Simulation summary

| Compound | Case | Method | Remark | Result |
|---|---|---|---|---|
| reaction Zr(CH2)(CH3)Cp2* → Zr(CH3)Cp2* + CH2* on Al-terminated D023-ZrAl3(110) | - | RPBE//rev-vdW-DF2 | the barrier may be too low, as DFT didn't follow the whole path | reaction barrier measured from the adsorbed reactant 0.83 eV |
| N2H4* → NH2NH* + H* on Ir(111) at an hfac precoverage of 1.9 nm⁻² | 1.61 nm² cell, hfac: hexafluoroacetylacetonate | optB88-vdW//rev-vdW-DF2 | the same calculation in rev-vdW-DF2 missed its lab check on clean surfaces' barriers; the barrier may be too high, as the path starts above the reactants' lowest state | reaction barrier measured from the adsorbed reactant 1.19 eV; Ea of the reverse step, with the products adsorbed apart as the reference 1.06 eV |